Calculated properties

With r2SCAN+rVV10, we obtain for monoclinic CoFeSe4 in No. 10 a volume of 18.6 Å³ per atom.
With r2SCAN meta-GGA, we obtain for tetragonal LaNdS2F2 in No. 99 a volume of 18.6 Å³ per atom.
Calculations on Sr3PdAg2 in Pnma with r2SCAN meta-GGA yield a volume of 31.0 Å³ per atom.
Calculations on orthorhombic AgSc2InTe4 in No. 63 with r2SCAN+rVV10 yield a volume of 28.4 Å³ per atom.
With r2SCAN meta-GGA, we obtain for orthorhombic La3In7 in No. 65 a volume of 27.7 Å³ per atom.
With r2SCAN meta-GGA, we obtain for triclinic Am4Zr3O12 in No. 2 a volume of 14.2 Å³ per atom.
Calculations on monoclinic Ba8Pd2Cu in No. 12 with r2SCAN+rVV10 yield a volume of 48.2 Å³ per atom.
With r2SCAN meta-GGA, we obtain for monoclinic LiCaPuF8 in No. 5 a volume of 13.0 Å³ per atom.
With r2SCAN meta-GGA, we obtain for rhombohedral Rb2PbBe2F8 in No. 166 a volume of 14.4 Å³ per atom.
Calculations on FePt5As in P4/mmm with r2SCAN meta-GGA yield a volume of 15.6 Å³ per atom.
With r2SCAN meta-GGA, we obtain for hexagonal Ti2CoAl3 in No. 194 a volume of 14.7 Å³ per atom.
With r2SCAN meta-GGA, we obtain for tetragonal Y8Sn5Ge in No. 82 a volume of 28.1 Å³ per atom.
Calculations on Mg8Ni2In in C2/m with r2SCAN meta-GGA yield a volume of 20.1 Å³ per atom.
Calculations on orthorhombic Fe4IrAl5 in No. 47 with r2SCAN meta-GGA yield a volume of 12.6 Å³ per atom.
With r2SCAN meta-GGA, we obtain for Er3Au3Sb4 in I-43d a volume of 23.8 Å³ per atom.
Calculations on Na2ZnSiTe4 in I-42m with r2SCAN+rVV10 yield a volume of 27.9 Å³ per atom.